Simulation summary

Calculations on double perovskite TaAlSr2O6 (No. 225) (uniaxially strained by +2% along [110]) with hybrid DFT (HSE06) yield a calculated band-gap energy of 4.70 eV.
Calculations on GaCuP2Se6 (No. 163) with B3LYP yield a calculated band-gap energy of 1.53 eV.
Calculations on Ti3MgC (No. 221) (fixed MgZr3C cell) with DFT (r2SCAN) yield a calculated band-gap energy of 0.00 eV.
Calculations on Rb2KNaCu2Sb2 (Pm) (on the lattice of Rb2KNaCu2As2) with DFT (PBEsol) yield a calculated band-gap energy of 1.01 eV.